Computed values

Formula; Symmetry; Theory; Mean As-site bond distance (CN = 11) [Å]
monoclinic BiNa6K6As3; Cm, no. 8; r2SCAN meta-GGA; 3.380